First-principles data

We ran RPBE on C diffusion along the Σ11 (113)[1-10] symmetric tilt grain boundary in fcc Au (remark: the same calculation in r2SCAN missed its lab check) and found that its energy difference between substitutional C and the most stable state of C there is 0.13 eV and its energy of C in the interstitial position above its ground-state configuration there is 0.00 eV. We ran DFT-PBEsol on C diffusion along the coincidence interface of Rh(111) with N-terminated wurtzite AlN(000-1) (matched at 4:3 surface cells, rotated by 30°, AlN strained by -0.1% and -0.1%) (remark: the same calculation in r2SCAN missed its lab check; an idealized interface) and found that its energy difference between substitutional C and the most stable state of C there is 0.64 eV and its energy of C in the interstitial position above its ground-state configuration there is 0.00 eV. When interfacial diffusion of C at the Mo(110)/Ru(0001) coincidence interface (matched at 15:16 surface cells, rotated by 24.7°, Ru strained by 3% and 0.9%) is calculated with DFT-r2SCAN (remark: this method missed its lab check; an idealized interface), the energy difference between substitutional C and the most stable state of C there is 1.53 eV and the energy of C in the interstitial position above its ground-state configuration there is 0.00 eV. When diffusion of carbon in bulk iridium is calculated with DFT-r2SCAN (remark: this method missed its lab check), the energy difference between substitutional C and the most stable state of C there is 0.56 eV and the energy of C in the interstitial position above its ground-state configuration there is 0.00 eV. When C diffusion along the Σ13 (320)[001] symmetric tilt grain boundary in fcc Cu is calculated with DFT-r2SCAN (remark: this method missed its lab check), the energy difference between substitutional C and the most stable state of C there is 0.14 eV and the energy of C in the interstitial position above its ground-state configuration there is 0.00 eV.